Q: What does HSE06 on r²SCAN geometries give for an H atom (neighbours Zn at 1.63 Å (which has 2 O), In at 1.97 Å (5 O); nearest O at 2.86 and 2.88 Å) at an O vacancy holding one H (charge 0; as H on metal; the missing O was bonded to 2 In and 1 Zn; nearest metals Zn at 1.7 Å, In at 2.3 Å, In at 2.4 Å, Ga at 3.2 Å and Ga at 3.7 Å) in amorphous InGaZnO4 of low density (4.75 g/cm³) (remark: not checked against measurements; a learned potential made the glass; this form is never the stable one in HSE06)?
A: The A_iso(¹H) is 83 MHz, the smallest-magnitude principal value of the ¹H hyperfine tensor is 78.0 MHz, the ¹H hyperfine coupling tensor principal component (intermediate in magnitude) is 79.0 MHz and the largest-magnitude eigenvalue of the ¹H hyperfine matrix is 92.0 MHz.